Simulation summary

* CoNiSi4, (11-20) surface slab, about 9 Å thick ({110} on the underlying cubic axes), with Ru for the outermost Co: GGA-PBEsol D(E) averaged from about 0.2 eV below to about 0.2 eV above EF 0.380 states/eV per atom